Cl⁺ fragment ion production via e⁻ + NiCl2(PH3) → NiCl(PH3) + Cl⁺ + 2e⁻ in the gas phase | B2GP-PLYP-D3(BJ)//ωB97X-D3(BJ) (remark: not checked against measurements; the double hybrid and the other functionals disagree) | 0 K thermochemical limit for the reaction: 15.11 eV
clean Mo(110) surface, reaction C2H5S* → C2H5* + S* at a full inhibitor layer of diethyl sulfide (bound by Et2S → C2H5S* + C2H5*; 2.6 per nm²), 1.54 nm² supercell | RPBE//r2SCAN+rVV10 (remark: r2SCAN+rVV10 missed its lab check on layers' densities and losses; other bonds change too; the products may lie far above their lowest places; the reference surface relaxed to a lower form) | reaction energy with products adsorbed: -0.14 eV
*CH3NCH2 → *CH3NCH + *H on Mo3Si(110) (Si-terminated) | r2SCAN+rVV10//rev-vdW-DF2 (remark: not checked against measurements) | reaction energy relative to isolated adsorbed species, without coadsorbate interactions: 0.35 eV
reaction SiFClBrI(g) → SiFClI(g) + Br(g) | CCSD(T)//ωB97X-D3(BJ) (remark: not checked against measurements) | bond dissociation energy D_0: 3.90 eV